Simulation summary

According to HSE06, the K(i) defect in zinc-blende AlP [#216] has a K–Al nearest-neighbour bond length for charge +1 of 2.61 Å.